Computed values

an extra K atom in amorphous Si4O5N2, charge +1, mean over cells by RPA on r²SCAN's orbitals (remark: not checked against measurements; a learned potential made the glass; from 1 of 2 cells) → change from r2SCAN in the barrier to migrate 10 Å from its lowest site -0.02 eV
added Na atom in a-SiO2, charge state q = +1, arithmetic mean over cells by RPA on r²SCAN's orbitals (remark: not checked against measurements; a learned potential made the glass; from 1 of 4 cells) → change from r2SCAN in the barrier to migrate 10 Å from its lowest site 0.00 eV
an extra Al atom in amorphous SiO2 of ordinary density, built by bond switching, charge +1, mean over cells by RPA on r²SCAN's orbitals (remark: not checked against measurements; the glass is a bond-switching model; a lower path may be missing; from 1 of 2 cells) → change from r2SCAN in the barrier to migrate 10 Å from its lowest site 0.26 eV
extra K atom in organosilicate glass (SiCOH) with one methyl group to each Si, charge state q = +1, arithmetic mean over cells by RPA on r²SCAN's orbitals (remark: not checked against measurements; the glass is a bond-switching model; from 1 of 3 cells) → change from r2SCAN in the barrier to migrate 10 Å from its lowest site 0.01 eV
an extra Na atom in hydrogenated amorphous silicon carbide (SiC:H) with 42% H, charge +1, mean over cells by RPA on r²SCAN's orbitals (remark: not checked against measurements; the glass is a bond-switching model; from 1 of 3 cells) → change from r2SCAN in the barrier to migrate 10 Å from its lowest site 0.01 eV
extra Na atom in fluorosilicate glass (SiOF) with 7% F, charge state q = +1, arithmetic mean over cells by RPA on r²SCAN's orbitals (remark: not checked against measurements; the glass is a bond-switching model; from 1 of 3 cells) → change from r2SCAN in the barrier to migrate 10 Å from its lowest site -0.01 eV
an extra Al atom in amorphous LaAlO3, charge +3, mean over cells by RPA on r²SCAN's orbitals (remark: not checked against measurements; a learned potential made the glass; a lower path may be missing; from 1 of 2 cells) → change from r2SCAN in the barrier to migrate 10 Å from its lowest site 0.23 eV